Calculated properties

crystal  space group  functional  total magnetic moment per atom [μB/atom]
FePd2Te2 (iron palladium telluride)  P2_1/m, monoclinic  r²SCAN  0.62
TaOsC (tantalum osmium carbide)  P3, trigonal  GGA-PBEsol  0.00
ScW2N5 (scandium tungsten nitride)  Cmcm, orthorhombic  r²SCAN  0.00
PtSb2S4  C2/m, monoclinic  r²SCAN+rVV10  0.00
Y2MoO6 (yttrium molybdenum oxide)  P-42_1m, tetragonal  r²SCAN+rVV10  0.00
NaCaP (sodium calcium phosphide)  P4/nmm, tetragonal  r²SCAN  0.00
intermetallic NbMn5Ru4  Cmmm, orthorhombic  r²SCAN  0.00
ZrNb3Mn4Sb4  P-43m  GGA-PBEsol  0.41